First-principles data

tetragonal LaNiBN [P4/nmm, tetragonal] | GGA-PBE | density: 7.04 g/cm³ | decomposition energy ΔEd (compound minus competing phases): -13 meV/atom | cohesive energy per atom: 6.07 eV per atom | density of states at the Fermi energy: 0.45 per eV per atom
orthorhombic SrCaMnTiO6 [Pma2, orthorhombic] | r2SCAN+U | density: 4.86 g/cm³ | decomposition energy ΔEd (compound minus competing phases): 30 meV/atom
monoclinic ReGa2Ge [P21/c, monoclinic], nonmagnetic calculation | GGA-PBE | density: 8.83 g/cm³ | cohesive energy per atom: 4.30 eV per atom
triclinic B7O9F3 [P1, triclinic] | r2SCAN+rVV10 | density: 2.10 g/cm³ | decomposition energy ΔEd (compound minus competing phases): 31 meV/atom | cohesive energy per atom: 6.45 eV per atom